First-principles data

In2O3 (amorphous), O atom (bonded to 4 In at 2.18 to 2.26 Å), melt-quench model no. 1, without defects | LAK on r2SCAN geometries (remark: such values missed their lab check; a learned potential made the glass; the sign means little, as η is near 1) | ¹⁷O quadrupole coupling C_Q (eQV_zz/h): -1.65 MHz
a-In–Ga–Zn–O with cation ratio In:Ga:Zn = 3:1:1, O atom (bonded to 1 Ga and 2 Zn; 3.68 Å from the defect) at interstitial H (charge -1; as H on metal; nearest metals Ga at 1.7 Å, In at 1.8 Å, Zn at 2.7 Å, In at 3.2 Å and In at 3.3 Å) | r2SCAN (remark: such values missed their lab check; a learned potential made the glass; usually not the lowest form at this charge; the sign means little, as η is near 1) | ¹⁷O quadrupole coupling C_Q (eQV_zz/h): 4.81 MHz | asymmetry η_Q of the quadrupole coupling tensor: 0.95
low-density amorphous InGaZnO4 (5.24 g/cm³), O atom (bonded to 3 In and 1 Ga; to 2 In and 1 Ga without the defect; 2.63 Å from the defect) at an O vacancy holding one H (charge -1; as H on metal; the missing O was bonded to 2 In and 1 Ga; nearest metals Ga at 1.8 Å, In at 2.2 Å, In at 2.5 Å, Ga at 3.2 Å and In at 3.5 Å) | HSE06 on r2SCAN geometries (remark: such values missed their lab check; a learned potential made the glass; metals trap two of the electrons, and in HSE06 such forms are almost never as stable as charge +1; includes a lasting rearrangement of the glass) | ¹⁷O quadrupole coupling C_Q (eQV_zz/h): 3.63 MHz
amorphous Ga2O3, O atom (bonded to 3 Ga; 3.08 Å from the defect) at an O vacancy (charge 0; the missing O was bonded to 3 Ga; nearest metals Ga at 1.3 Å, Ga at 1.7 Å, Ga at 3.0 Å, Ga at 3.2 Å and Ga at 3.3 Å) | r2SCAN (remark: such values missed their lab check; a learned potential made the glass; includes a lasting rearrangement of the glass) | ¹⁷O quadrupole coupling C_Q (eQV_zz/h): 6.54 MHz | asymmetry η_Q of the quadrupole coupling tensor: 0.56
a-In–Ga–Zn–O with cation ratio In:Ga:Zn = 2:1:1, O atom (bonded to 1 In, 1 Ga and 2 Zn; to 1 In, 1 Ga and 1 Zn without the defect; 3.23 Å from the defect) at an O vacancy holding one H (charge -1; as H on metal; the missing O was bonded to 1 In, 1 Ga and 1 Zn; nearest metals Zn at 1.9 Å, In at 2.2 Å, Ga at 2.4 Å, Ga at 3.0 Å and Ga at 3.4 Å) | LAK on r2SCAN geometries (remark: such values missed their lab check; a learned potential made the glass; metals trap two of the electrons, and in HSE06 such forms are almost never as stable as charge +1; includes a lasting rearrangement of the glass) | ¹⁷O quadrupole coupling C_Q (eQV_zz/h): 3.52 MHz
amorphous In-Ga-Zn oxide (In:Ga:Zn = 3:1:2), O atom (bonded to 1 In, 1 Ga and 2 Zn at 1.85 to 2.39 Å), defect-free, quenched sample 3 | HSE06 on r2SCAN geometries (remark: such values missed their lab check; a learned potential made the glass) | ¹⁷O quadrupole coupling C_Q (eQV_zz/h): -4.04 MHz
a-In–Ga–Zn–O with cation ratio In:Ga:Zn = 4:2:3, O atom (bonded to 4 In; 3.86 Å from the defect) at an O vacancy (charge +2; the missing O was bonded to 1 In, 2 Ga and 1 Zn; nearest metals In at 2.2 Å, Ga at 2.2 Å, Ga at 2.4 Å, Zn at 3.1 Å and Ga at 3.2 Å) | r2SCAN (remark: such values missed their lab check; a learned potential made the glass; the structure isn't a minimum in HSE06) | ¹⁷O quadrupole coupling C_Q (eQV_zz/h): 1.97 MHz | asymmetry η_Q of the quadrupole coupling tensor: 0.12
a-In–Ga–Zn–O with cation ratio In:Ga:Zn = 1:2:1, O atom (bonded to 2 Ga and 1 Zn; 2.52 Å from the defect) at interstitial H (charge -1; as H on metal; nearest metals Ga at 1.7 Å, Zn at 1.7 Å, Ga at 2.5 Å, Zn at 2.7 Å and Ga at 3.0 Å) | LAK on r2SCAN geometries (remark: such values missed their lab check; a learned potential made the glass; usually not the lowest form at this charge; includes a lasting rearrangement of the glass) | ¹⁷O quadrupole coupling C_Q (eQV_zz/h): 4.43 MHz
amorphous In-Zn oxide (In:Zn = 1:1), O atom (bonded to 1 In and 2 Zn at 1.87 to 2.10 Å), defect-free, quenched sample 4 | r2SCAN with semicore states (remark: such values missed their lab check; a learned potential made the glass) | ¹⁷O quadrupole coupling C_Q (eQV_zz/h): 4.18 MHz
amorphous ternary oxide containing indium and zinc in a mole ratio of 5 to 1, O atom (bonded to 4 In; 2.85 Å from the defect) at interstitial H (charge -1; as a hydroxyl; nearest metals In at 2.4 Å, In at 2.6 Å, In at 2.6 Å, In at 2.9 Å and In at 3.0 Å) | r2SCAN (remark: such values missed their lab check; a learned potential made the glass; it may ionize in a larger cell; metals trap two of the electrons, and in HSE06 such forms are almost never as stable as charge +1; includes a lasting rearrangement of the glass) | ¹⁷O quadrupole coupling C_Q (eQV_zz/h): -2.55 MHz | asymmetry η_Q of the quadrupole coupling tensor: 0.56
amorphous ternary oxide containing indium and gallium in a mole ratio of 3 to 1, O atom (bonded to 2 In and 1 Ga; 3.39 Å from the defect) at interstitial H (charge +1; as a hydroxyl; nearest metals In at 2.5 Å, In at 2.7 Å, In at 2.7 Å, In at 2.9 Å and In at 3.0 Å) | HSE06 on r2SCAN geometries (remark: such values missed their lab check; a learned potential made the glass; includes a lasting rearrangement of the glass) | ¹⁷O quadrupole coupling C_Q (eQV_zz/h): 5.74 MHz
amorphous ternary oxide containing indium and zinc in a mole ratio of 2 to 1, O atom (bonded to 3 In at 2.12 to 2.23 Å), melt-quench model no. 1, without defects | HSE06 on r2SCAN geometries (remark: such values missed their lab check; a learned potential made the glass) | ¹⁷O quadrupole coupling C_Q (eQV_zz/h): 4.16 MHz
amorphous ternary oxide containing gallium and zinc in a mole ratio of 5 to 1, O atom (bonded to 4 Ga; 3.31 Å from the defect) at an O vacancy (charge 0; the missing O was bonded to 2 Ga and 2 Zn; nearest metals Ga at 1.5 Å, Ga at 1.7 Å, Zn at 2.5 Å, Zn at 2.6 Å and Ga at 3.3 Å) | HSE06 on r2SCAN geometries (remark: such values missed their lab check; a learned potential made the glass) | ¹⁷O quadrupole coupling C_Q (eQV_zz/h): -2.87 MHz
a-In–Ga–Zn–O with cation ratio In:Ga:Zn = 2:1:2, O atom (bonded to 1 In, 1 Ga and 1 Zn; 2.77 Å from the defect) at interstitial H (charge -1; as a hydroxyl; nearest metals Zn at 2.3 Å, In at 2.5 Å, Zn at 2.5 Å, In at 2.6 Å and Ga at 2.7 Å) | HSE06 on r2SCAN geometries (remark: such values missed their lab check; a learned potential made the glass; it may ionize in a larger cell; metals trap two of the electrons, and in HSE06 such forms are almost never as stable as charge +1; includes a lasting rearrangement of the glass) | ¹⁷O quadrupole coupling C_Q (eQV_zz/h): 5.54 MHz
amorphous ternary oxide containing gallium and zinc in a mole ratio of 1 to 5, O atom (bonded to 1 Ga and 3 Zn; 2.84 Å from the defect) at an O vacancy (charge 0; the missing O was bonded to 1 Ga and 3 Zn; nearest metals Zn at 1.3 Å, Zn at 1.6 Å, Zn at 1.8 Å, Ga at 2.3 Å and Zn at 3.3 Å) | LAK on r2SCAN geometries (remark: such values missed their lab check; a learned potential made the glass; the sign means little, as η is near 1) | ¹⁷O quadrupole coupling C_Q (eQV_zz/h): -3.22 MHz
amorphous ternary oxide containing indium and zinc in a mole ratio of 1 to 5, O atom (bonded to 4 Zn; 2.74 Å from the defect) at an O vacancy (charge 0; the missing O was bonded to 1 In and 4 Zn; nearest metals Zn at 1.7 Å, Zn at 1.7 Å, In at 2.3 Å, Zn at 2.3 Å and Zn at 2.4 Å) | LAK on r2SCAN geometries (remark: such values missed their lab check; a learned potential made the glass; it may ionize in a larger cell) | ¹⁷O quadrupole coupling C_Q (eQV_zz/h): 1.77 MHz
a-In–Ga–Zn–O with cation ratio In:Ga:Zn = 2:2:1, O atom (bonded to 1 In and 2 Ga at 1.85 to 2.08 Å), melt-quench model no. 4, without defects | r2SCAN with semicore states (remark: such values missed their lab check; a learned potential made the glass) | ¹⁷O quadrupole coupling C_Q (eQV_zz/h): 2.75 MHz
amorphous ternary oxide containing indium and zinc in a mole ratio of 1 to 3, O atom (bonded to 4 Zn at 1.91 to 2.08 Å), melt-quench model no. 3, without defects | r2SCAN (remark: such values missed their lab check; a learned potential made the glass) | ¹⁷O quadrupole coupling C_Q (eQV_zz/h): -1.84 MHz | asymmetry η_Q of the quadrupole coupling tensor: 0.39
amorphous In-Ga-Zn oxide (In:Ga:Zn = 1:1:4), O atom (bonded to 1 In, 1 Ga and 1 Zn; 3.23 Å from the defect) at an O vacancy holding one H (charge +1; as H on metal; the missing O was bonded to 2 Ga and 1 Zn; nearest metals Zn at 1.9 Å, Ga at 1.9 Å, Ga at 1.9 Å, Ga at 3.2 Å and Ga at 3.4 Å) | LAK on r2SCAN geometries (remark: such values missed their lab check; a learned potential made the glass) | ¹⁷O quadrupole coupling C_Q (eQV_zz/h): 5.06 MHz
amorphous ternary oxide containing indium and gallium in a mole ratio of 2 to 1, O atom (bonded to 3 In and 1 Ga; 2.87 Å from the defect) at interstitial H (charge -1; as H on metal; nearest metals In at 1.8 Å, In at 2.2 Å, Ga at 2.3 Å, In at 2.6 Å and Ga at 3.5 Å) | r2SCAN (remark: such values missed their lab check; a learned potential made the glass; usually not the lowest form at this charge) | ¹⁷O quadrupole coupling C_Q (eQV_zz/h): 3.34 MHz | asymmetry η_Q of the quadrupole coupling tensor: 0.10
amorphous ternary oxide containing indium and gallium in a mole ratio of 1 to 1, O atom (bonded to 2 In and 2 Ga; 3.73 Å from the defect) at interstitial H (charge +1; as a hydroxyl; nearest metals In at 2.6 Å, In at 2.7 Å, In at 2.7 Å, In at 3.0 Å and Ga at 3.0 Å) | r2SCAN (remark: such values missed their lab check; a learned potential made the glass; includes a lasting rearrangement of the glass) | ¹⁷O quadrupole coupling C_Q (eQV_zz/h): 2.66 MHz | asymmetry η_Q of the quadrupole coupling tensor: 0.55
amorphous In-Ga-Zn oxide (In:Ga:Zn = 1:3:2), O atom (bonded to 1 In, 1 Ga and 1 Zn at 1.77 to 2.13 Å), defect-free, quenched sample 5 | r2SCAN (remark: such values missed their lab check; a learned potential made the glass) | ¹⁷O quadrupole coupling C_Q (eQV_zz/h): 4.25 MHz | asymmetry η_Q of the quadrupole coupling tensor: 0.53
a-In–Ga–Zn–O with cation ratio In:Ga:Zn = 1:3:6, O atom (bonded to 1 Ga and 3 Zn at 1.86 to 2.09 Å), melt-quench model no. 1, without defects | r2SCAN (remark: such values missed their lab check; a learned potential made the glass) | ¹⁷O quadrupole coupling C_Q (eQV_zz/h): -2.27 MHz | asymmetry η_Q of the quadrupole coupling tensor: 0.65
amorphous ternary oxide containing indium and gallium in a mole ratio of 1 to 2, O atom (bonded to 3 Ga; to 1 In and 3 Ga without the defect; 3.71 Å from the defect) at an O vacancy (charge +2; the missing O was bonded to 1 In and 2 Ga; nearest metals In at 1.9 Å, Ga at 2.0 Å, Ga at 2.1 Å, In at 3.3 Å and In at 3.4 Å) | HSE06 on r2SCAN geometries (remark: such values missed their lab check; a learned potential made the glass; includes a lasting rearrangement of the glass) | ¹⁷O quadrupole coupling C_Q (eQV_zz/h): 6.68 MHz
a-In–Ga–Zn–O with cation ratio In:Ga:Zn = 10:1:1, O atom (bonded to 2 In and 1 Ga; to 2 In, 1 Ga and 1 Zn without the defect; 3.08 Å from the defect) at an O vacancy (charge 0; the missing O was bonded to 3 In; nearest metals In at 2.0 Å, In at 2.1 Å, In at 2.3 Å, In at 2.9 Å and Zn at 3.2 Å) | LAK on r2SCAN geometries (remark: such values missed their lab check; a learned potential made the glass; it may ionize in a larger cell) | ¹⁷O quadrupole coupling C_Q (eQV_zz/h): 4.08 MHz
amorphous Ga-Zn oxide (Ga:Zn = 2:1), O atom (bonded to 2 Ga and 1 Zn at 1.88 to 2.13 Å), defect-free, quenched sample 1 | HSE06 on r2SCAN geometries (remark: such values missed their lab check; a learned potential made the glass) | ¹⁷O quadrupole coupling C_Q (eQV_zz/h): -4.00 MHz
amorphous ternary oxide containing gallium and zinc in a mole ratio of 1 to 2, O atom (bonded to 1 Ga and 2 Zn; 2.59 Å from the defect) at an O vacancy (charge +2; the missing O was bonded to 1 Ga and 2 Zn; nearest metals Zn at 2.1 Å, Ga at 2.5 Å, Zn at 2.5 Å, Ga at 2.6 Å and Ga at 3.7 Å) | LAK on r2SCAN geometries (remark: such values missed their lab check; a learned potential made the glass) | ¹⁷O quadrupole coupling C_Q (eQV_zz/h): 4.11 MHz
a-In–Ga–Zn–O with cation ratio In:Ga:Zn = 1:1:2, O atom (bonded to 2 Ga and 1 Zn; 2.60 Å from the defect) at an O vacancy (charge 0; the missing O was bonded to 2 In and 1 Ga; nearest metals In at 2.0 Å, In at 2.4 Å, Ga at 2.6 Å, Zn at 3.1 Å and In at 3.8 Å) | LAK on r2SCAN geometries (remark: such values missed their lab check; a learned potential made the glass) | ¹⁷O quadrupole coupling C_Q (eQV_zz/h): 4.78 MHz
amorphous In-Ga-Zn oxide (In:Ga:Zn = 2:1:3), O atom (bonded to 1 In and 3 Zn; 3.46 Å from the defect) at interstitial H (charge +1; as a hydroxyl; nearest metals Zn at 2.5 Å, In at 2.7 Å, In at 2.7 Å, In at 2.7 Å and Zn at 2.9 Å) | r2SCAN (remark: such values missed their lab check; a learned potential made the glass; includes a lasting rearrangement of the glass) | ¹⁷O quadrupole coupling C_Q (eQV_zz/h): -2.62 MHz | asymmetry η_Q of the quadrupole coupling tensor: 0.83